PBEsol predicts that monoclinic N1 Na2 O6 P1 (space group Pm, monoclinic) has a heat of formation of -1.49 eV per atom.

LDA gives tetragonal Fe1 Mn1 Ni6 (space group P4/mmm, tetragonal) (remark: doubtful: it includes the strain energy of another functional's geometry) a heat of formation of 0.01 eV per atom.

PBEsol gives tetragonal Li2 Se2 V1 (space group P4̄m2, tetragonal) a heat of formation of -0.76 eV per atom.

PBE gives trigonal Al1 La2 O6 Y1 (space group P3m1, trigonal) a heat of formation of -3.05 eV per atom.

PET-OMAD-S (machine-learned potential) predicts that tetragonal Bi5 Ga1 In4 (space group I4̄m2, tetragonal) has a heat of formation of 0.06 eV per atom.

PBE gives Ba3CdP2O (space group P4/mmm) a heat of formation of -1.24 eV per atom.

LAK gives trigonal Ge2 Sn1 (space group P3̄m1, trigonal) a heat of formation of 0.05 eV per atom.

PBE predicts that HgIn2Se4 (space group I-4) has a heat of formation of -0.56 eV per atom.

PET-MAD-S 1.6 (machine-learned potential) gives orthorhombic Ga1 In3 N1 Sb3 (space group Pmm2, orthorhombic) a heat of formation of 0.06 eV per atom.

PBE+U predicts that Na2La2V3O10 (space group I4/mmm) has a heat of formation of -2.88 eV per atom.

rev-vdW-DF2 predicts that trigonal As1 B2 N1 (space group P3̄m1, trigonal) has a heat of formation of 1.25 eV per atom.

PBE+D3(BJ) gives InAlS3 (space group Cm) a heat of formation of -0.85 eV per atom.